Computed values

Lu2AsO2 (I4/mmm) / HSEsol / density of states within about 0.2 eV of the Fermi level 0.116 states/eV per atom
SnTe$_2$ (tin ditelluride) (P6$_3$mc, hexagonal), ε$_{biax}$ = -3% in the (0001) plane / LDA (VWN) / density of states within about 0.2 eV of the Fermi level 0.499 states/eV per atom
Ni$_2$Pd (P2/m, monoclinic) / TM / density of states within about 0.2 eV of the Fermi level 1.366 states/eV per atom / spin polarisation near the Fermi level -77.69 % / largest spin moment on one atom 0.798 μB
gamma''-NbNi3 (I4/mmm), +0.75% biaxial strain in the (001) plane / TM / density of states within about 0.2 eV of the Fermi level 0.427 states/eV per atom / mean Fermi velocity 3.956 10⁵ m/s